Simulation summary

r²SCAN on HSE06 geometries predicts that W at the Al position in AlN (charge 0, spin 3/2, about Cs symmetry, nucleus: N with 3 Al at 1.87 to 1.89 Å and 1 W at 2.00 Å, 2.0 Å from the atom with the most spin, mean of 2 alike) (remark: the ground state is unsure; in a test radical the isotropic part was over 25% off the all-electron value) has a ¹⁴N isotropic hyperfine coupling constant of 2.01 MHz and a ¹⁴N anisotropic hyperfine constant b (A∥ = a + 2b) of 1.25 MHz.